When a C atom (in C4H10AlO4; bonded to H, O and 2 C) of the adsorbed product of the step O-AlMe(OiPr)* + O3 → O-Al(OiPr)(CH2-OOOH)* (earlier: AlMe2(OiPr) monomer binds at O-H and loses Me as CH4) on α-cristobalite SiO₂(101) with 4.9 Q³ silanols/nm² (adsorbed at a surface density of 0.61 × 10¹⁴ per cm²) is calculated with r²SCAN+rVV10 (remark: the product may have lower forms), the internuclear distance of the carbon-hydrogen bond is 1.10 angstrom, the internuclear distance of the carbon-oxygen bond is 1.43 angstrom, the interatomic distance between bonded C atoms is 1.52 angstrom and the vertical position with respect to the top non-H surface atom prior to adsorption is 2.2 angstrom.